Computed values

We ran scalar-relativistic PBE0 on the Nb–Xe pair (neutral atoms, isolated) (lowest-lying state found, unrestricted orbitals) (remark: unlike r2SCAN's) and found that its number of spin-up minus spin-down electrons with the atoms 1.3 Å apart is 1, its number of spin-up minus spin-down electrons with the atoms 1.5 Å apart is 3 and its number of spin-up minus spin-down electrons with the atoms 1.6 Å apart is 3.

When the P–Cs pair (neutral atoms, isolated) (lowest-lying state found, unrestricted orbitals) is calculated with scalar-relativistic ωB97M-V (remark: unlike r2SCAN's), the number of spin-up minus spin-down electrons with the atoms 0.25 Å apart is 2, the number of spin-up minus spin-down electrons with the atoms 1 Å apart is 0.00 and the number of spin-up minus spin-down electrons with the atoms 2.4 Å apart is 0.00.

When an isolated pair of neutral Be and Ti atoms (lowest electronic state found, spin-unrestricted) is calculated with scalar-relativistic MP2 (remark: unlike r2SCAN's), the number of spin-up minus spin-down electrons with the atoms 0.2 Å apart is 0.00, the number of spin-up minus spin-down electrons with the atoms 0.25 Å apart is 0.00, the number of spin-up minus spin-down electrons with the atoms 1.5 Å apart is 0.00, the number of spin-up minus spin-down electrons with the atoms 1.6 Å apart is 0.00 and the number of spin-up minus spin-down electrons with the atoms 1.8 Å apart is 0.00.

We ran scalar-relativistic r²SCAN on the Mg–V pair (neutral atoms, isolated) (lowest-lying state found, unrestricted orbitals) and found that its number of spin-up minus spin-down electrons with the atoms 2.4 Å apart is 5 and its number of spin-up minus spin-down electrons with the atoms 2.6 Å apart is 5.

We ran scalar-relativistic r²SCAN on the In–Ba pair (neutral atoms, isolated) (lowest-lying state found, unrestricted orbitals) and found that its number of spin-up minus spin-down electrons with the atoms 2.8 Å apart is 3.

When the Cl–Zr pair (neutral atoms, isolated) (lowest-lying state found, unrestricted orbitals) is calculated with scalar-relativistic r²SCAN, the number of spin-up minus spin-down electrons with the atoms 2 Å apart is 3.

We ran scalar-relativistic r²SCAN on an isolated pair of neutral O and Hf atoms (lowest electronic state found, spin-unrestricted) and found that its number of spin-up minus spin-down electrons with the atoms 0.5 Å apart is 2, its number of spin-up minus spin-down electrons with the atoms 0.9 Å apart is 2 and its number of spin-up minus spin-down electrons with the atoms 1 Å apart is 2.

When the Ga–As pair (neutral atoms, isolated) (lowest-lying state found, unrestricted orbitals) is calculated with scalar-relativistic MP2 (remark: unlike r2SCAN's), the number of spin-up minus spin-down electrons with the atoms 2 Å apart is 0.00.

We ran scalar-relativistic ωB97M-V on an isolated pair of neutral Be and Os atoms (lowest electronic state found, spin-unrestricted) (remark: unlike r2SCAN's) and found that its number of spin-up minus spin-down electrons with the atoms 1 Å apart is 0.00.

When the N–Ru pair (neutral atoms, isolated) (lowest-lying state found, unrestricted orbitals) is calculated with scalar-relativistic LDA (remark: unlike r2SCAN's), the number of spin-up minus spin-down electrons with the atoms 0.15 Å apart is 1.

When the V–Sb pair (neutral atoms, isolated) (lowest-lying state found, unrestricted orbitals) is calculated with scalar-relativistic CCSD(T) (remark: unlike r2SCAN's), the number of spin-up minus spin-down electrons with the atoms 1.4 Å apart is 2.

We ran scalar-relativistic Hartree-Fock on an isolated pair of neutral Sc and Cr atoms (lowest electronic state found, spin-unrestricted) (remark: unlike r2SCAN's) and found that its number of spin-up minus spin-down electrons with the atoms 1.1 Å apart is 3, its number of spin-up minus spin-down electrons with the atoms 1.2 Å apart is 3, its number of spin-up minus spin-down electrons with the atoms 1.3 Å apart is 3 and its number of spin-up minus spin-down electrons with the atoms 2 Å apart is 5.

When the As–Hf pair (neutral atoms, isolated) (lowest-lying state found, unrestricted orbitals) is calculated with scalar-relativistic r²SCAN (remark: spin-contaminated, so the true ground state's may differ), the number of spin-up minus spin-down electrons with the atoms 1.3 Å apart is 1, the number of spin-up minus spin-down electrons with the atoms 1.4 Å apart is 1, the number of spin-up minus spin-down electrons with the atoms 1.5 Å apart is 1 and the number of spin-up minus spin-down electrons with the atoms 1.6 Å apart is 1.

We ran scalar-relativistic r²SCAN on the Hg–Tl pair (neutral atoms, isolated) (lowest-lying state found, unrestricted orbitals) and found that its number of spin-up minus spin-down electrons with the atoms 1.6 Å apart is 1, its number of spin-up minus spin-down electrons with the atoms 1.8 Å apart is 1, its number of spin-up minus spin-down electrons with the atoms 2 Å apart is 1, its number of spin-up minus spin-down electrons with the atoms 2.2 Å apart is 1, its number of spin-up minus spin-down electrons with the atoms 2.4 Å apart is 1 and its number of spin-up minus spin-down electrons with the atoms 2.6 Å apart is 1.

We ran scalar-relativistic r²SCAN on the Rb–Sb pair (neutral atoms, isolated) (lowest-lying state found, unrestricted orbitals) and found that its number of spin-up minus spin-down electrons with the atoms 0.7 Å apart is 0.00, its number of spin-up minus spin-down electrons with the atoms 0.8 Å apart is 0.00, its number of spin-up minus spin-down electrons with the atoms 0.9 Å apart is 0.00, its number of spin-up minus spin-down electrons with the atoms 1 Å apart is 0.00, its number of spin-up minus spin-down electrons with the atoms 1.1 Å apart is 0.00 and its number of spin-up minus spin-down electrons with the atoms 1.2 Å apart is 0.00.

We ran scalar-relativistic MP2 on the Mo–Ba pair (neutral atoms, isolated) (lowest-lying state found, unrestricted orbitals) (remark: unlike r2SCAN's) and found that its number of spin-up minus spin-down electrons with the atoms 1.5 Å apart is 2, its number of spin-up minus spin-down electrons with the atoms 1.6 Å apart is 2 and its number of spin-up minus spin-down electrons with the atoms 1.8 Å apart is 2.